Simulation summary

| Formula | System | Theory | Remark | Result |
|---|---|---|---|---|
| bare CoSi2(111), ending in a Si-Co-Si trilayer | reaction [C6H5N]H* + MoO2Cl2 → [C6H5N]MoOCl2(OH)* at a full inhibitor layer of aniline (bound by aniline → C6H6N* + H*; 3.6 per nm²), 1.10 nm² cell | r2SCAN+rVV10 | an unconfirmed saddle | reacting H-O distance at the transition state 1.17 Å; reacting Mo-N distance at the transition state 2.40 Å; reacting N-H distance at the transition state 1.34 Å |
| amorphous SiO₂ surface bearing 4.1 OH groups per nm² | reaction OH* + Si(OH)(OtBu)3 → C12H27O4Si* + H2O (Si(OH)(OtBu)3 = tris(tert-butoxy)(hydroxy)silane) at a full inhibitor layer of (dimethylamino)trimethylsilane (bound by SiMe3(NMe2) + H* → SiC3H9* + C2H7N; 2.8 per nm²), less one molecule per cell,, 1.45 nm² supercell | r2SCAN+rVV10 | one patch of a glass that a learned potential made; the slab has a lower form | reacting H-O distance at the transition state (shorter of two) 1.14 Å; reacting H-O distance at the transition state (longer of two) 1.29 Å; reacting Si-O distance at the transition state (shorter of two) 1.80 Å; reacting Si-O distance at the transition state (longer of two) 1.90 Å |
| native oxide of Co metal (wurtzite CoO(0001) model, 5.7 bridging OH groups per nm²) | reaction Ru(tmm)(CO)3 → C7H5O3Ru* + H* (by C-H scission, and then H2O leaves to the gas; Ru(tmm)(CO)3 = tricarbonyl(trimethylenemethane)ruthenium) at a full inhibitor layer of aniline (bound by aniline + OH* → C6H6N* + H2O; 3.6 per nm²), less one molecule per cell,, 1.40 nm² supercell | r2SCAN+rVV10 | an unconfirmed saddle | reacting H-O distance at the transition state 1.13 Å; reacting C-Co distance at the transition state 2.10 Å; reacting C-H distance at the transition state 1.58 Å; reacting O-Co distance at the transition state 2.73 Å |
| amorphous RuO₂ film on Ru(0001) bearing 3.8 OH/nm² (model of the native oxide on Ru) | reaction Ru(EtCp)2 → C14H17Ru* + H* (by C-H scission, and then H2O leaves to the gas; Ru(EtCp)2 = bis(ethylcyclopentadienyl)ruthenium) at a full inhibitor layer of pyridine (bound by pyridine → pyridine*; 1.9 per nm²), less one molecule per cell,, 1.57 nm² supercell | r2SCAN+rVV10 | an unconfirmed saddle; one patch of a glass that a learned potential made | reacting H-O distance at the transition state 1.35 Å; reacting C-H distance at the transition state 1.30 Å; reacting C-Ru distance at the transition state 2.40 Å |
| bare cobalt(0001) | reaction [C4H9O3P]H* + MoO2Cl2 → [C4H9O3P]MoOCl2(OH)* at a full inhibitor layer of butylphosphonic acid (bound by BuPO3H2 → PC4H10O3* + ½ H2; 5.4 per nm²), 1.47 nm² supercell | r2SCAN+rVV10 | an unconfirmed saddle | reacting H-O distance at the transition state (shorter of two) 0.99 Å; reacting H-O distance at the transition state (longer of two) 1.73 Å; reacting Mo-O distance at the transition state 2.79 Å |
| amorphous HfO₂ surface bearing 6.7 OH groups per nm² | reaction O-H* + HfCp(OMe)3 → O-Hf(C5H5)(OMe)2* + MeOH (HfCp(OMe)3 = (cyclopentadienyl)trimethoxohafnium) at a full inhibitor layer of acetic acid (bound by AcOH + OH* → C2H3O2* + H2O; 6.7 per nm²), less one molecule per cell,, 1.19 nm² supercell | r2SCAN+rVV10 | a spectator ligand has slipped on or left its metal; an unconfirmed saddle; one patch of a glass that a learned potential made; other bonds change too | reacting H-O distance at the transition state (shorter of two) 1.15 Å; reacting H-O distance at the transition state (longer of two) 1.27 Å; reacting Hf-O distance at the transition state (shorter of two) 2.13 Å; reacting Hf-O distance at the transition state (longer of two) 2.64 Å |